Calculated properties

At the PBE level, W3VS8 [#25] (+2.4% shear strain between [001] and [100]) shows a density of states within about 0.4 eV of the Fermi level of 0.234 states/eV per atom.
According to PBEsol, Cd2Nb2O7 [Fd-3m] has a calculated smallest direct gap of 2.326 eV.
At the r2SCAN+D3(BJ) level, Cu2ZnSnS3Se [#5] (remark: doubtful: it includes the strain energy of another functional's geometry) shows a formation energy of -0.58 eV/atom.
According to HSE06, Sn4S7Te [#160] (-1% biaxial strain in the (0001) plane) has a calculated band gap of 0.87 eV.
According to PBEsol, CdMgTe2 [#156] has a volume of 33.8 Å³/atom.
According to PET-OMat-S (machine-learned potential), NiFe7B4 [#35] has a volume of 9.0 Å³/atom.
At the PBEsol level, TiWO5 [#6] (remark: doubtful: it relaxed to a cell whose proportions differ from the given one's by over 8%) shows a volume of 12.9 Å³/atom.
At the RPBE level, RhCu [#221] shows a density of states within about 0.2 eV of the Fermi level of 1.265 states/eV per atom, a mean Fermi velocity of 3.226 10⁵ m/s, a spin polarisation near the Fermi level of -35.87 % and a largest spin moment on one atom of 0.792 μB.
According to PBE, AsNbO4 [#52] has a mean electron effective mass of 1.08 m_e.
According to GW (G0W0@PBE), cubic GeTe [#225] (remark: doubtful: the step to a band edge, which was taken from another method's bands, may not hold here) has a calculated smallest direct gap of 0.279 eV.
At the PBE level, Tl9Sb2AsS9 [#156] shows a volume of 30.1 Å³/atom.
At the WC level, CdZnSe2 [P3m1] (+1% biaxial strain in the (0001) plane) shows an energy relative to the unstrained cell of 1.511 meV/atom and a mean in-plane stress, positive in tension of 0.920 GPa.
At the PET-OMat-S (machine-learned potential) level, Pt3NiSi4 [#6] (+1% biaxial strain in the (001) plane) shows a volume of 14.7 Å³/atom.
At the PBE0 level, Na2NbNO6 [#155] shows a calculated smallest direct gap of 4.428 eV.
In the lab, SiO2 (P3121) shows a = 4.913, c = 5.405 Å (quartz, 298 K) and a density of 2.65 g/cm³ (β-quartz (low-temperature form, trigonal), 293 K). At the PBE level, alpha-quartz SiO2 shows a lattice constant a of 5.017 Å, a lattice constant c of 5.506 Å, a density of 2.493 g/cm³, a mean distance to the nearest neighbour of 1.624 Å, a shortest distance from O to its first shell of neighbours of 1.624 Å and a longest distance from O to its first shell of neighbours of 1.626 Å.
According to PBEsol, FeCl2 [#12] (+1.5% uniaxial strain along [010], other dimensions held) (remark: not the ground state; doubtful) has a density of states within about 0.4 eV of the Fermi level of 0.968 states/eV per atom.
According to PBE, TaMoN [#129] (-1.5% biaxial strain in the (110) plane) has a density of states within about 0.2 eV of the Fermi level of 0.246 states/eV per atom, an energy relative to the unstrained cell of 11.87 meV/atom and a mean in-plane stress, positive in tension of -10.70 GPa.
At the PBE level, CaMnSe3 [#87] (+1.5% biaxial strain in the (110) plane) (remark: not the ground state) shows a lattice constant c of 11.40 Å.
According to LDA, a sheet of GeSe has an electron affinity of 4.51 eV.
At the PBE level, Na4NI [#187] shows a density of 2.517 g/cm³, a mean distance to the nearest neighbour of 2.740 Å, a lattice constant a of 4.730 Å, a lattice constant c of 7.929 Å and a mean distance from the I site to its 3 nearest neighbours of 2.731 Å.
According to PET-OMAD-S (machine-learned potential), Sc2GaAl [#65] (+2.4% biaxial strain in the (100) plane) has an energy relative to the unstrained cell of 8.622 meV/atom and a mean in-plane stress, positive in tension of 3.046 GPa.
According to PBEsol+D3(BJ), Bi2OTe2 [P4/nmm] has a calculated smallest direct gap of 0.677 eV.
At the MACE-MPA-0 (machine-learned potential) level, CoAg [R-3m] (at 3 GPa) shows a volume of 14.3 Å³/atom.
At the PBEsol level, MnFeNi6 [#123] shows a net magnetic moment of 1.26 μB/atom.